Simulation summary

crystal  system  functional  remark  result
gaseous Rh(hfac)(cod)  name: (1,5-cyclooctadiene)(hexafluoroacetylacetonato)rhodium  G0W0@ωB97X-D3(BJ)//ωB97X-D3(BJ)  not checked against measurements  EB of occupied level 31 (numbered from the HOMO, degenerate levels grouped) 18.0 eV; EB of occupied level 32 (numbered from the HOMO, degenerate levels grouped) 18.3 eV; EB of occupied level 33 (numbered from the HOMO, degenerate levels grouped) 18.5 eV; EB of occupied level 34 (numbered from the HOMO, degenerate levels grouped) 19.9 eV; EB of occupied level 35 (numbered from the HOMO, degenerate levels grouped) 20.3 eV; EB of occupied level 36 (numbered from the HOMO, degenerate levels grouped) 20.8 eV
gaseous MoCl4(thf)2  name: tetrachlorobis(tetrahydrofuran)molybdenum  G0W0@ωB97X-D3(BJ)//ωB97X-D3(BJ)  not checked against measurements  EB of occupied level 31 (numbered from the HOMO, degenerate levels grouped) 18.3 eV; EB of occupied level 32 (numbered from the HOMO, degenerate levels grouped) 20.6 eV; EB of occupied level 33 (numbered from the HOMO, degenerate levels grouped) 20.7 eV; EB of occupied level 34 (numbered from the HOMO, degenerate levels grouped) 23.1 eV; EB of occupied level 35 (numbered from the HOMO, degenerate levels grouped) 23.1 eV; EB of occupied level 36 (numbered from the HOMO, degenerate levels grouped) 23.6 eV
gaseous Ni(MeCp)F  name: fluoro(methylcyclopentadienyl)nickel  G0W0@ωB97X-D3(BJ)//ωB97X-D3(BJ)  not checked against measurements  EB of occupied level 31 (numbered from the HOMO, degenerate levels grouped) 33.6 eV
gaseous Cu(nacnac)(N2)  name: (N,N'-dimethyl-2,4-pentanediiminato)(dinitrogen)copper  G0W0@ωB97X-D3(BJ)//ωB97X-D3(BJ)  not checked against measurements  EB of occupied level 31 (numbered from the HOMO, degenerate levels grouped) 35.1 eV